reaction 3 AlH3(N(CH3)3)(g) + IrF6(g) → Ir(s) + 3 AlHF2(g) + 3 N(CH3)3(g) + 3 H2(g); ωB97M-V with measured sublimation enthalpies (remark: this method missed its lab check); reaction enthalpy ΔH at T = 298 K -13.94 eV
the reaction 5 Mo(C6H6)2(g) + 3/2 Si2H6(g) → Mo5Si3(s) + 10 C6H6(g) + 9/2 H2(g); ωB97M-V with measured sublimation enthalpies and rev-vdW-DF2's formation energy of the solid (remark: this method missed its lab check); reaction enthalpy ΔH at T = 298 K -14.61 eV
reaction TiCpCl3(g) + 4 SiH2Cl2(g) → TiSi2(s) + CpH(g) + 2 SiCl2(g) + 7 HCl(g); CCSD(T) with measured sublimation enthalpies and rev-vdW-DF2's formation energy of the solid; reaction enthalpy ΔH at T = 298 K 8.57 eV
the reaction MoF5(g) + 39/4 SiH2Cl2(g) → MoSi2(s) + 5/4 SiF4(g) + 13/2 SiHCl3(g) + 13/2 H2(g); CCSD(T) with measured sublimation enthalpies and rev-vdW-DF2's formation energy of the solid; reaction enthalpy ΔH at T = 298 K -10.19 eV
reaction Co(tmeda)Cl2(g) + 3 Al(CH3)3(g) → CoAl(s) + 2 AlCl(g) + 13/2 C2H4(g) + 2 HCN(g) + 15/2 H2(g), tmeda: tetramethylethylenediamine; ωB97M(2) with measured sublimation enthalpies and rev-vdW-DF2's formation energy of the solid (remark: the same calculation in ωB97M-V missed its lab check); reaction enthalpy ΔH at T = 298 K 9.97 eV
reaction 1/2 [Cu(iPr-amd)]2(g) + 2 Al(CH3)3(g) → CuAl(s) + Al(iPr-amd)(CH3)2(g) + 4 CH3(g), iPr-amd: N,N'-diisopropylacetamidinate; ωB97M-V with measured sublimation enthalpies and rev-vdW-DF2's formation energy of the solid (remark: this method missed its lab check); reaction enthalpy ΔH at T = 298 K 4.55 eV
reaction Ni(acac)2(g) + 8 O2(g) → Ni(s) + 10 CO2(g) + 7 H2(g), acac: acetylacetonate; ωB97M-V with measured sublimation enthalpies (remark: this method missed its lab check); reaction enthalpy ΔH at T = 298 K -32.20 eV
overall reaction 5 Ti(CH$_{3}$)Cl$_{3}$(g) + 24 SiH$_{2}$Cl$_{2}$(g) → Ti$_{5}$Si$_{3}$(s) + 21 SiHCl$_{3}$(g) + 11 H$_{2}$(g) + 5 CH$_{4}$(g); ωB97M(2) with measured sublimation enthalpies and rev-vdW-DF2's formation energy of the solid (remark: the same calculation in ωB97M-V missed its lab check); reaction enthalpy ΔH at T = 298 K -7.39 eV
CoH(PF$_{3}$)$_{4}$(g) + 4 N$_{2}$O(g) = Co(s) + 4 POF$_{3}$(g) + (1/2) H$_{2}$(g) + 4 N$_{2}$(g); ωB97M-V with measured sublimation enthalpies (remark: this method missed its lab check); reaction enthalpy ΔH at T = 298 K -14.47 eV
the reaction TiCpCl3(g) + 5 Al(C2H5)3(g) → Al3Ti(s) + AlCp(g) + AlCl3(g) + 15 C2H4(g) + 15/2 H2(g); ωB97M-V with measured sublimation enthalpies and rev-vdW-DF2's formation energy of the solid (remark: this method missed its lab check); reaction enthalpy ΔH at T = 298 K 12.46 eV
the reaction 1/2 [RhCl(PF3)2]2(g) + 1/2 H2(g) → Rh(s) + 2 PF3(g) + HCl(g); ωB97M-V with measured sublimation enthalpies (remark: this method missed its lab check); reaction enthalpy ΔH at T = 298 K 0.63 eV
reaction Ru(PhEt)(chd)(g) + 5/2 (CH3)3CNH2(g) → Ru(s) + 43/4 C2H4(g) + 5/2 HCN(g), PhEt: ethylbenzene, chd: 1,3-cyclohexadiene; CCSD(T) with measured sublimation enthalpies; reaction enthalpy ΔH at T = 298 K 10.37 eV
the reaction 1/2 [Cu(Me-amd)]2(g) + [Al(CH3)2Cl]2(g) → Cu(s) + Al(Me-amd)Cl2(g) + Al(CH3)3(g) + CH3(g), Me-amd: N,N'-dimethylacetamidinate; ωB97M-V with measured sublimation enthalpies (remark: this method missed its lab check); reaction enthalpy ΔH at T = 298 K 1.09 eV
the reaction Co(iPr-amd)2(g) + 2 SiHCl3(g) → CoSi(s) + 2 CH3CH(CH3)NC(CH3)NC(CH3)CH3(g) + SiCl4(g) + H2(g) + 2 HCl(g), iPr-amd: N,N'-diisopropylacetamidinate; ωB97M(2) with measured sublimation enthalpies and rev-vdW-DF2's formation energy of the solid (remark: the same calculation in ωB97M-V missed its lab check); reaction enthalpy ΔH at T = 298 K 1.46 eV
WCl$_{6}$(gas) + 2 NH$_{3}$(gas) → W(solid) + N$_{2}$(gas) + 6 HCl(gas); ωB97M(2) with measured sublimation enthalpies (remark: the same calculation in ωB97M-V missed its lab check); reaction enthalpy ΔH at T = 298 K 1.28 eV
reaction Ru(acac)2(CO)2(g) + Al(C2H5)3(g) → RuAl(s) + 3/2 CHCCCH(g) + 3 C2H4(g) + 6 CO(g) + 7 H2(g), acac: acetylacetonate; ωB97M-V with measured sublimation enthalpies and rev-vdW-DF2's formation energy of the solid (remark: this method missed its lab check); reaction enthalpy ΔH at T = 298 K 13.18 eV
reaction WOCl4(g) + 5/3 Si3H8(g) → WSi2(s) + 2 SiCl2(g) + SiO(g) + 20/3 H2(g); CCSD(T) with measured sublimation enthalpies and rev-vdW-DF2's formation energy of the solid; reaction enthalpy ΔH at T = 298 K -0.17 eV
the reaction TaBr5(g) + 9/2 SiH2Cl2(g) → TaSi2(s) + 5/2 SiBr2(g) + 9 HCl(g); ωB97M-V with measured sublimation enthalpies and rev-vdW-DF2's formation energy of the solid (remark: this method missed its lab check); reaction enthalpy ΔH at T = 298 K 8.30 eV